DFT results

Mg on the Al site at the Σ3 (111)[1-10] symmetric tilt grain boundary of CsCl-type NiAl, 1.76 solute atoms per nm² by r²SCAN -> nearest-neighbour Mg–Ni spacing (minimum) 2.66 Å, nearest-neighbour Mg–Al spacing (minimum) 2.93 Å, Bader partial charge on the Mg solute 1.60 e, GB expansion along the plane normal, referenced to the clean GB 0.04 Å